| Compound | Symmetry | System | Functional | Remark | Result |
|---|---|---|---|---|---|
| BaTi8Sn7O24 (barium titanium tin oxide) | R3 | - | r2SCAN meta-GGA | - | V/N 15.9 Å³/atom |
| Ta4GaPb2 intermetallic | I4/mmm | - | r2SCAN meta-GGA | - | formation energy from the elements 0.10 eV/atom |
| ThCr2Si2-type Co2LaSi2 | I4/mmm | - | r2SCAN meta-GGA | - | formation energy from the elements -0.65 eV/atom |
| CuP15 (copper phosphide) | P21/m | (001)-oriented surface | r2SCAN meta-GGA | - | surface energy σ 0.02 J m-2 |
| copper trifluoride | R-3c | - | r2SCAN meta-GGA | - | shear modulus 47 GPa; E-modulus 107 GPa |
| Au2BeFHO4 | Cmcm | - | r2SCAN+rVV10 | - | bulk elastic modulus 95 GPa |
| ordered Hf0.5Zr0.5I4 | P2/c | - | HSE06 hybrid DFT | - | computed minimum direct band gap 2.82 eV; computed band gap with SOC 2.47 eV |
| NaSe2Si (010) | P2/c | - | r2SCAN meta-GGA | - | surface energy σ 0.27 J m-2 |
| Ca5Pd24Ag3 intermetallic | Cmm2 | - | r2SCAN meta-GGA | - | V/N 16.4 Å³/atom |
| Y6Ni23 | R3m | (0001) surface | r2SCAN meta-GGA | - | surface energy σ 1.63 J m-2 |
| TmCuZn2O4 (thulium copper zinc oxide) | P-3m1 | (10-10)-oriented surface | r2SCAN meta-GGA | 4f levels left out | VBM depth below vacuum 4.58 eV |
| W3Ni4Pt2 intermetallic | C2/m | metal: Li | r2SCAN meta-GGA | - | reduction limit V_red (vs. Li) 0.68 V; Li capacity of the first reduction step 46 mAh/g |